Calculated properties

## Ag2PbS3 (silver lead sulfide) (Cmc21, No. 36), at the lattice parameters of Ag2GeS3
AM05 results
density of states within about 0.4 eV of the Fermi level: 0.623 states/eV per atom

## Ti3Mn2Fe intermetallic (P4/mmm, No. 123)
DFT (r2SCAN) results
remark: doubtful
density of states within about 0.4 eV of the Fermi level: 0.846 states/eV per atom
spin polarisation near the Fermi level: -49.22 %
largest spin moment on one atom: 2.166 μB